DFT results

Q: What does HSE06 give for BaY₃Al₈ [P3m1]?
A: The near-Fermi-level density of states (DOS, window half-width ≈ 0.4 eV) is 0.452 states/eV per atom.

Q: What does DSH give for NaAuC₂ [P4/mmm]?
A: The calculated band gap is 2.80 eV.

Q: What does rVV10 give for Ti₂S₂SeTe [P3m1]?
A: The lowest zone-center optical phonon frequency (negative if imaginary) is 31.13 cm-1.

Task: estimate the r²SCAN result for MoNi₃Al₂ [P4/mmm].
Answer: near-Fermi-level density of states (DOS, window half-width ≈ 0.2 eV) 0.641 states/eV per atom

Task: estimate the GGA-PBEsol result for Y₄ZrSc₃P₄ [C2/m].
Answer: incompressibility 95 GPa

Task: estimate the rev-vdW-DF2 result for SrAgIn₂Ge [I4mm].
Answer: volume 25.0 Å³/atom

Q: What does HSE06 give for W₃MoGeSi₇ [P4mm] (remark: doubtful: it includes the strain energy of another functional's geometry)?
A: The E_form is -0.36 eV/atom.

Q: What does SevenNet-l3i5 (machine-learned potential) give for Ca₂VO₄ [I4/mmm]?
A: The volume is 12.5 Å³/atom.

Q: What does HSE06 give for ordered Si₀.₅Sn₀.₅ [R-3m] (under uniaxial strain of +0.5% in the [0001] direction)?
A: The near-Fermi-level density of states (DOS, window half-width ≈ 0.2 eV) is 0.116 states/eV per atom.

Q: What does SevenNet-l3i5+D3(BJ) (machine-learned potential) give for LaSeCl [Pmmn] (remark: doubtful: it relaxed to a cell whose proportions differ from the given one's by over 8%)?
A: The E_form is -2.23 eV/atom.

Task: estimate the GGA-PBEsol result for MnAu₂Ga [Fm-3m].
Answer: near-Fermi-level density of states (DOS, window half-width ≈ 0.2 eV) 0.404 states/eV per atom, average electron speed at the Fermi level 7.846 10⁵ m/s, electron spin polarization in an energy window around EF -20.88 %, elastic tensor component C11 128.5 GPa, elastic tensor component C12 134.3 GPa and elastic tensor component C44 45.26 GPa

Task: estimate the AM05 result for GaAl₄N₂As₃ [R3m] (+1.5% biaxial strain parallel to (0001)).
Answer: volume 17.9 Å³/atom

Task: estimate the TASK result for NaPbCl₃ [Pm].
Answer: conduction-band effective mass 0.89 m₀

Q: What does r²SCAN give for Th2As2Se [P-3m1]?
A: The E_form is -1.47 eV/atom.

Q: What does SG4 give for Ta₂NbV₃Mn₆ [Cmmm]?
A: The volume is 12.7 Å³/atom.

Task: estimate the vdW-DF2 result for Cs₂AuI [R-3m].
Answer: E_form -1.31 eV/atom